Calculated properties

DFT (r2SCAN) gives the O-O pair (interstitial O) in Cu (Fm-3m) (108-site supercell) (remark: not checked against measurements) an E_bind for the most energetically favourable geometry found (positive if bound) of 0.344 eV.
HSE06+rVV10 on r2SCAN+rVV10 geometries gives a single Cr atom adsorbed on a free-standing 1H-MoS2 monolayer containing one substitutional Re at one Mo site (remark: the same calculation in r2SCAN+rVV10 missed its lab check) an E_ads at the most favorable site, referenced to the isolated atom, positive for binding of 1.35 eV and a most favorable site energy, adatom on the perfect sheet as reference of -0.14 eV.
rev-vdW-DF2 on r2SCAN+rVV10 geometries gives single Fe atom on freestanding 1H-MoS2 monolayer with an S divacancy formed by removing the top and bottom S atoms of one column (remark: the same calculation in r2SCAN+rVV10 missed its lab check) an E_ads at the most favorable site, referenced to the isolated atom, positive for binding of 3.60 eV, a relative energy of the permeation transition state (reference: isolated atom) of -1.49 eV, a most favorable site energy, adatom on the perfect sheet as reference of -1.31 eV and a relative energy of the pass-through transition state (zero: adatom on pristine sheet) of 0.79 eV.
rev-vdW-DF2 on r2SCAN+rVV10 geometries predicts that single-atom Rh on a suspended graphene sheet with a 4N-substituted divacancy rim (remark: the same calculation in r2SCAN+rVV10 missed its lab check) has an E_ads at the most favorable site, referenced to the isolated atom, positive for binding of 7.54 eV and a most favorable site energy, adatom on the perfect sheet as reference of -5.77 eV.
r2SCAN+rVV10 gives single indium adatom on suspended monolayer PtSe2 (1T polytype) without defects (remark: this method missed its lab check; may not be converged) an E_ads at the most favorable site, referenced to the isolated atom, positive for binding of 1.97 eV, a relative energy of the permeation transition state (reference: isolated atom) of 0.04 eV, a ΔE at the most stable site vs. bulk In of 0.67 eV and a relative energy of the pass-through transition state (zero: In atom in its bulk) of 2.68 eV.
r2SCAN+rVV10 gives one Y atom on a free-standing 1H-WS2 sheet with a WS3 vacancy complex cut from the top side, three S neighbours of the missing W being absent (remark: this method missed its lab check) an E_ads at the most favorable site, referenced to the isolated atom, positive for binding of 6.84 eV, a relative energy of the permeation transition state (reference: isolated atom) of -6.00 eV, a ΔE at the most stable site vs. bulk Y of -2.51 eV, a relative energy of the pass-through transition state (zero: Y atom in its bulk) of -1.66 eV, a most favorable site energy, adatom on the perfect sheet as reference of -4.86 eV and a relative energy of the pass-through transition state (zero: adatom on pristine sheet) of -4.02 eV.
RPBE on rescaled r2SCAN geometries gives the C-C pair (interstitial C) in Ru (P63/mmc) (96-site supercell, 2.45 Å apart, sharing 3 host neighbours, each C beside 6 Ru) (remark: not checked against measurements; may not be converged with the cell's size) an E_bind (> 0 attractive, < 0 repulsive) of -0.461 eV.
RPBE on rescaled r2SCAN geometries gives the substitutional Ti-Ti pair on Al sites in CuAl2 (#140) (θ phase structure, 96-site supercell, 5.04 Å apart, on lattice sites 4.74 Å apart, sharing 1 host neighbour) (remark: not checked against measurements; may not be converged with the k-mesh) an E_bind (> 0 attractive, < 0 repulsive) of 0.007 eV.
r2SCAN+rVV10 gives one magnesium atom on free-standing graphene with a six-atom hole (one ring) whose 6 rim atoms are replaced by oxygen (remark: this method missed its lab check) an E_ads at the most favorable site, referenced to the isolated atom, positive for binding of 0.17 eV, a relative energy of the permeation transition state (reference: isolated atom) of 0.09 eV, a ΔE at the most stable site vs. bulk Mg of 1.64 eV, a relative energy of the pass-through transition state (zero: Mg atom in its bulk) of 1.91 eV, a most favorable site energy, adatom on the perfect sheet as reference of -0.03 eV and a relative energy of the pass-through transition state (zero: adatom on pristine sheet) of 0.24 eV.
r2SCAN+rVV10 predicts that single Nb atom on freestanding 1H-WSe2 monolayer with an Se divacancy formed by removing the top and bottom Se atoms of one column (remark: this method missed its lab check) has an E_ads at the most favorable site, referenced to the isolated atom, positive for binding of 5.00 eV, a relative energy of the permeation transition state (reference: isolated atom) of -2.87 eV, a ΔE at the most stable site vs. bulk Nb of 1.77 eV, a relative energy of the pass-through transition state (zero: Nb atom in its bulk) of 3.89 eV, a most favorable site energy, adatom on the perfect sheet as reference of -3.30 eV and a relative energy of the pass-through transition state (zero: adatom on pristine sheet) of -1.18 eV.
rev-vdW-DF2 on r2SCAN+rVV10 geometries predicts that one Mo atom on free-standing monolayer 1H-MoS2 with a 21.8° tilt boundary of pentagons and heptagons, with Mo-Mo bonds (remark: the same calculation in r2SCAN+rVV10 missed its lab check) has an E_ads at the most favorable site, referenced to the isolated atom, positive for binding of 5.47 eV, a relative energy of the permeation transition state (reference: isolated atom) of -4.95 eV, a most favorable site energy, adatom on the perfect sheet as reference of -3.76 eV and a relative energy of the pass-through transition state (zero: adatom on pristine sheet) of -3.24 eV.
HSE06+rVV10 on r2SCAN+rVV10 geometries predicts that single potassium adatom on suspended monolayer InSe without defects (remark: the same calculation in r2SCAN+rVV10 missed its lab check; may not be converged) has an E_ads at the most favorable site, referenced to the isolated atom, positive for binding of 1.58 eV and a relative energy of the permeation transition state (reference: isolated atom) of 1.02 eV.
RPBE on r2SCAN+rVV10 geometries gives a single Li atom on free-standing graphene with a V_C monovacancy, 6% biaxial tensile strain (remark: the same calculation in r2SCAN+rVV10 missed its lab check) an E_ads at the most favorable site, referenced to the isolated atom, positive for binding of 3.13 eV, a relative energy of the permeation transition state (reference: isolated atom) of -1.90 eV, a most favorable site energy, adatom on the perfect sheet as reference of -1.56 eV and a relative energy of the pass-through transition state (zero: adatom on pristine sheet) of -0.33 eV.
rev-vdW-DF2 on r2SCAN+rVV10 geometries predicts that single-atom Pb on a suspended graphene sheet with a 4N-substituted divacancy rim (remark: the same calculation in r2SCAN+rVV10 missed its lab check) has an E_ads at the most favorable site, referenced to the isolated atom, positive for binding of 4.65 eV, a relative energy of the permeation transition state (reference: isolated atom) of 0.07 eV, a most favorable site energy, adatom on the perfect sheet as reference of -4.18 eV and a relative energy of the pass-through transition state (zero: adatom on pristine sheet) of 0.54 eV.
RPBE on r2SCAN+rVV10 geometries gives one Pb atom on free-standing monolayer 1H-WSe2 with one Se vacancy in the upper face (remark: the same calculation in r2SCAN+rVV10 missed its lab check) an E_ads at the most favorable site, referenced to the isolated atom, positive for binding of 2.02 eV, a relative energy of the permeation transition state (reference: isolated atom) of 5.05 eV, a most favorable site energy, adatom on the perfect sheet as reference of -1.60 eV and a relative energy of the pass-through transition state (zero: adatom on pristine sheet) of 5.47 eV.
rev-vdW-DF2 on r2SCAN+rVV10 geometries predicts that one Ni atom on a free-standing 1H-WS2 sheet with a WS3 vacancy complex cut from the top side, three S neighbours of the missing W being absent (remark: the same calculation in r2SCAN+rVV10 missed its lab check) has an E_ads at the most favorable site, referenced to the isolated atom, positive for binding of 5.36 eV, a relative energy of the permeation transition state (reference: isolated atom) of -5.32 eV, a most favorable site energy, adatom on the perfect sheet as reference of -2.20 eV and a relative energy of the pass-through transition state (zero: adatom on pristine sheet) of -2.15 eV.
r2SCAN+rVV10 predicts that one Mn atom on free-standing monolayer h-BN with a 21.8° tilt boundary of pentagons and heptagons, with B-B bonds (remark: this method missed its lab check) has an E_ads at the most favorable site, referenced to the isolated atom, positive for binding of 0.52 eV, a relative energy of the permeation transition state (reference: isolated atom) of 2.01 eV, a ΔE at the most stable site vs. bulk Mn of 2.93 eV, a relative energy of the pass-through transition state (zero: Mn atom in its bulk) of 5.47 eV, a most favorable site energy, adatom on the perfect sheet as reference of -0.35 eV and a relative energy of the pass-through transition state (zero: adatom on pristine sheet) of 2.18 eV.
r2SCAN+rVV10 gives one Cs atom on a free-standing pristine MoS2 monolayer with the trigonal prismatic 1H structure (remark: this method missed its lab check) an E_ads at the most favorable site, referenced to the isolated atom, positive for binding of 2.18 eV, a relative energy of the permeation transition state (reference: isolated atom) of 11.87 eV, a ΔE at the most stable site vs. bulk Cs of -1.40 eV and a relative energy of the pass-through transition state (zero: Cs atom in its bulk) of 12.65 eV.
r2SCAN+rVV10 gives a single Ni adatom on suspended graphene containing a H-passivated divacancy, one H on each of its 4 edge atoms (remark: this method missed its lab check) an E_ads at the most favorable site, referenced to the isolated atom, positive for binding of 2.25 eV, a relative energy of the permeation transition state (reference: isolated atom) of -1.34 eV, a ΔE at the most stable site vs. bulk Ni of 2.60 eV, a relative energy of the pass-through transition state (zero: Ni atom in its bulk) of 3.51 eV, a most favorable site energy, adatom on the perfect sheet as reference of -1.05 eV and a relative energy of the pass-through transition state (zero: adatom on pristine sheet) of -0.15 eV.
HSE06+rVV10 on r2SCAN+rVV10 geometries gives one Cd atom on a free-standing h-BN monolayer with a four-atom vacancy (one B atom plus its three nearest neighbors removed) (remark: the same calculation in r2SCAN+rVV10 missed its lab check) an E_ads at the most favorable site, referenced to the isolated atom, positive for binding of 0.21 eV, a relative energy of the permeation transition state (reference: isolated atom) of 2.26 eV, a most favorable site energy, adatom on the perfect sheet as reference of -0.05 eV and a relative energy of the pass-through transition state (zero: adatom on pristine sheet) of 2.42 eV.
rev-vdW-DF2 on r2SCAN+rVV10 geometries predicts that lone indium atom on a free-standing one-layer 1H-MoS2 membrane with one missing S atom in the top face (remark: the same calculation in r2SCAN+rVV10 missed its lab check) has an E_ads at the most favorable site, referenced to the isolated atom, positive for binding of 2.45 eV, a relative energy of the permeation transition state (reference: isolated atom) of 4.29 eV, a most favorable site energy, adatom on the perfect sheet as reference of -1.18 eV and a relative energy of the pass-through transition state (zero: adatom on pristine sheet) of 5.57 eV.
rev-vdW-DF2 on r2SCAN+rVV10 geometries gives one Cr atom on free-standing monolayer 1H-WS2 with O in place of one S of the upper face (remark: the same calculation in r2SCAN+rVV10 missed its lab check) an E_ads at the most favorable site, referenced to the isolated atom, positive for binding of 1.13 eV and a most favorable site energy, adatom on the perfect sheet as reference of -0.06 eV.
HSE06+rVV10 on r2SCAN+rVV10 geometries predicts that Ru adatom on freestanding pristine h-BN monolayer, biaxially stretched by 4% (remark: the same calculation in r2SCAN+rVV10 missed its lab check) has an E_ads at the most favorable site, referenced to the isolated atom, positive for binding of 1.17 eV and a relative energy of the permeation transition state (reference: isolated atom) of 3.61 eV.
PBEsol on rescaled r2SCAN geometries gives the C_i-O_Ir defect pair (O off-center) in Ir (#225) (108-site cell, pair separation 1.30 Å, no common host neighbours, C with 4 and O with 8 Ir neighbours) (remark: not checked against measurements; may include binding to the vacancy beside O; the interaction reaches far, so further shells and periodic images may matter) an E_bind (> 0 attractive, < 0 repulsive) of 1.383 eV.
HSE06+rVV10 on r2SCAN+rVV10 geometries predicts that isolated W atom on substrate-free 1H-WS2 single layer with two side-by-side through-thickness S divacancies (remark: the same calculation in r2SCAN+rVV10 missed its lab check) has an E_ads at the most favorable site, referenced to the isolated atom, positive for binding of 5.89 eV, a relative energy of the permeation transition state (reference: isolated atom) of -3.85 eV, a most favorable site energy, adatom on the perfect sheet as reference of -4.54 eV and a relative energy of the pass-through transition state (zero: adatom on pristine sheet) of -2.49 eV.
RPBE on r2SCAN+rVV10 geometries gives one Sb atom on unsupported monolayer h-BN with a hole formed by removing one N and its three neighbours, its 6 rim atoms replaced with O (remark: the same calculation in r2SCAN+rVV10 missed its lab check) an E_ads at the most favorable site, referenced to the isolated atom, positive for binding of -0.12 eV, a relative energy of the permeation transition state (reference: isolated atom) of 2.96 eV, a most favorable site energy, adatom on the perfect sheet as reference of 0.01 eV and a relative energy of the pass-through transition state (zero: adatom on pristine sheet) of 2.84 eV.
rev-vdW-DF2 on r2SCAN+rVV10 geometries gives Pt adatom on free-standing 1H-WSe2 monolayer with a WSe_6 vacancy, one W removed with all six nearest Se (remark: the same calculation in r2SCAN+rVV10 missed its lab check; the empty opening is metastable) an E_ads at the most favorable site, referenced to the isolated atom, positive for binding of 7.49 eV and a most favorable site energy, adatom on the perfect sheet as reference of -4.82 eV.
rev-vdW-DF2 on r2SCAN+rVV10 geometries gives single Zn atom on free-standing pristine h-BN monolayer (remark: the same calculation in r2SCAN+rVV10 missed its lab check) an E_ads at the most favorable site, referenced to the isolated atom, positive for binding of 0.12 eV and a relative energy of the permeation transition state (reference: isolated atom) of 7.85 eV.
RPBE on r2SCAN+rVV10 geometries gives one Sn atom on free-standing monolayer GaS with one S vacancy in the upper face (remark: the same calculation in r2SCAN+rVV10 missed its lab check) an E_ads at the most favorable site, referenced to the isolated atom, positive for binding of 1.62 eV, a relative energy of the permeation transition state (reference: isolated atom) of 0.90 eV, a most favorable site energy, adatom on the perfect sheet as reference of -1.25 eV and a relative energy of the pass-through transition state (zero: adatom on pristine sheet) of 1.26 eV.
RPBE-D3(0) on r2SCAN+rVV10 geometries predicts that one B atom on free-standing monolayer h-BN with a single B vacancy (remark: barely checked against measurements) has a binding energy Eb at the lowest-energy site (with respect to the isolated atom, positive for binding) of 15.66 eV and an energy relative to an adatom on the pristine sheet (at its deepest site) of -15.09 eV.
r2SCAN+rVV10 gives one Zr atom on free-standing graphene with a trivacancy (remark: this method missed its lab check) an E_ads at the most favorable site, referenced to the isolated atom, positive for binding of 9.10 eV, a relative energy of the permeation transition state (reference: isolated atom) of -9.07 eV, a ΔE at the most stable site vs. bulk Zr of -3.14 eV, a relative energy of the pass-through transition state (zero: Zr atom in its bulk) of -3.11 eV, a most favorable site energy, adatom on the perfect sheet as reference of -7.24 eV and a relative energy of the pass-through transition state (zero: adatom on pristine sheet) of -7.21 eV.
rev-vdW-DF2 on r2SCAN+rVV10 geometries predicts that single K atom on freestanding 1H-MoSe2 monolayer with an Se divacancy formed by removing the top and bottom Se atoms of one column (remark: the same calculation in r2SCAN+rVV10 missed its lab check) has an E_ads at the most favorable site, referenced to the isolated atom, positive for binding of 2.31 eV and a most favorable site energy, adatom on the perfect sheet as reference of -1.04 eV.